We ran HSE06 hybrid DFT on the point defect F_O (site 2 of 3) in BaO6Cl2 (Fdd2) (site fraction 1/24) and found that its computed max. energy gap near E_F is 3.790 eV, its computed energy separation between the highest filled and lowest empty states is 2.818 eV, its net μ_spin per cell is 1 Bohr magnetons and its largest on-site spin moment is 0.236 Bohr magnetons.